Computed values

compound  space group  case  functional  remark  result
monoclinic AlNbO4  C2/m  +2.4% uniaxial strain along [100], other dimensions held  DFT (PBEsol)  -  mean distance to the nearest neighbour 1.873 Å; shortest distance from Nb to its first shell of neighbours 1.799 Å; longest distance from Nb to its first shell of neighbours 2.296 Å
SnTe2  -  sheet  DFT (PBE)  -  mean distance to the nearest neighbour 2.978 Å; height between the outermost atoms 3.573 Å; lattice constant a 4.127 Å; mean distance from the Te site to its 3 nearest neighbours 2.978 Å
W5Co3Pt2  P4/mmm  on the lattice of Fe5Co3Pt2  DFT (PBE)  -  mean distance to the nearest neighbour 2.528 Å; mean distance from the W site to its first shell of neighbours 2.623 Å
Li2PbNP  P4/mmm  on the lattice of Li2PbNAs  DFT (PBE)  -  mean distance to the nearest neighbour 2.312 Å; mean distance from the P site to its 12 nearest neighbours 3.084 Å
ZrTiNb4N6  C2  +1.6% biaxial strain in the (001) plane, other dimensions held  r2SCAN meta-GGA  -  mean distance to the nearest neighbour 2.179 Å; shortest distance from Nb to its first shell of neighbours 2.152 Å; longest distance from Nb to its first shell of neighbours 2.338 Å
GeSc2Se2Te2  -  nanosheet, under an in-plane biaxial strain of +1%  rev-vdW-DF2  -  mean distance to the nearest neighbour 2.766 Å; height between the outermost atoms 10.49 Å; shortest distance from Sc to its first shell of neighbours 2.805 Å; longest distance from Sc to its first shell of neighbours 2.852 Å
tetragonal K2TaBiO6  P4mm, no. 99  lattice fixed to that of K2TaNbO6  DFT (PBE)  -  mean distance to the nearest neighbour 2.162 Å; mean distance from the Bi site to its 6 nearest neighbours 2.050 Å
BaFCl  P4/nmm  -1.5% biaxial strain in the (100) plane, other dimensions held  DFT (PBEsol)  -  mean distance to the nearest neighbour 2.765 Å; shortest distance from F to its first shell of neighbours 2.592 Å; longest distance from F to its first shell of neighbours 2.613 Å
orthorhombic ZrS2  Pca2_1, no. 29  +1.5% axial strain along [100] at fixed cross-section  DFT (PBEsol)  -  mean distance to the nearest neighbour 2.527 Å; shortest distance from Zr to its first shell of neighbours 2.486 Å; longest distance from Zr to its first shell of neighbours 2.680 Å
NiCu3Al4  Pmmm  +3.6% uniaxial strain along [100], other dimensions held  DFT (PBEsol)  -  mean distance to the nearest neighbour 2.539 Å; shortest distance from Al to its first shell of neighbours 2.504 Å; longest distance from Al to its first shell of neighbours 3.000 Å
Ni2Ge  P63/mmc  on the lattice of Ni2Si  DFT (PBEsol)  -  mean distance to the nearest neighbour 2.309 Å; mean distance from the Ge site to its 11 nearest neighbours 2.447 Å
WMoSe6  -  sheet  DFT (PBEsol)  -  mean distance to the nearest neighbour 2.380 Å; height between the outermost atoms 7.742 Å; lattice constant a 4.778 Å; lattice constant b 4.867 Å; mean distance from the Se site to its first shell of neighbours 2.463 Å
rhombohedral Mg4Cd3O7  R-3m, no. 166  lattice fixed to that of Mg4Zn3O7  r2SCAN meta-GGA  -  mean distance to the nearest neighbour 2.101 Å; mean distance from the Cd site to its 6 nearest neighbours 2.220 Å
monoclinic Pt7NiGe3Si5  Pm, no. 6  +2.4% equibiaxial strain in (001), other strain components zero  DFT (PBEsol)  -  mean distance to the nearest neighbour 2.432 Å; shortest distance from Pt to its first shell of neighbours 2.405 Å; longest distance from Pt to its first shell of neighbours 3.088 Å
Ta3V3C2N  P3  on the lattice of Ta3Nb3C2N  r2SCAN meta-GGA  -  mean distance to the nearest neighbour 2.143 Å; mean distance from the V site to its 3 nearest neighbours 2.114 Å
hexagonal WN  P-6m2, no. 187  lattice fixed to that of WC  DFT (PBE)  -  mean distance to the nearest neighbour 2.209 Å; mean distance from the N site to its 6 nearest neighbours 2.209 Å
Rb2CuSbBr6  P-3m1  on the lattice of Rb2CuSbCl6  DFT (PBEsol)  -  mean distance to the nearest neighbour 2.829 Å; mean distance from the Br site to its 2 nearest neighbours 2.682 Å
rhombohedral SrGa2ZrO6  R32, no. 155  lattice fixed to that of SrAl2ZrO6  DFT (PBEsol)  -  mean distance to the nearest neighbour 1.958 Å; mean distance from the Ga site to its 6 nearest neighbours 1.917 Å
orthorhombic Mn2Fe2PtNi3  Amm2, no. 38  +1% axial strain along [100] at fixed cross-section  DFT (PBEsol)  -  mean distance to the nearest neighbour 2.500 Å; shortest distance from Mn to its first shell of neighbours 2.493 Å; longest distance from Mn to its first shell of neighbours 2.656 Å
trigonal AuGaO2  P3m1, no. 156  lattice fixed to that of AgGaO2  DFT (PBE)  -  mean distance to the nearest neighbour 1.966 Å; mean distance from the Au site to its 4 nearest neighbours 2.365 Å
rhombohedral Re4As6S3  R3m, no. 160  +2% axial strain along [11-20] at fixed cross-section  DFT (PBEsol)  -  mean distance to the nearest neighbour 2.391 Å; shortest distance from S to its first shell of neighbours 2.317 Å; longest distance from S to its first shell of neighbours 2.336 Å
α-Ta2C  P-3m1, no. 164  +2% equibiaxial strain in (0001), other strain components zero  DFT (PBEsol)  -  mean distance to the nearest neighbour 2.204 Å; shortest distance from C to its first shell of neighbours 2.204 Å; longest distance from C to its first shell of neighbours 2.204 Å
monoclinic CoPdGe2  P2_1, no. 4  lattice fixed to that of RuPdGe2  DFT (PBE)  -  mean distance to the nearest neighbour 2.400 Å; mean distance from the Co site to its 13 nearest neighbours 2.824 Å
tetragonal W4PI  P4mm, no. 99  -  rev-vdW-DF2  doubtful  mean distance to the nearest neighbour 2.706 Å; lattice constant c 10.56 Å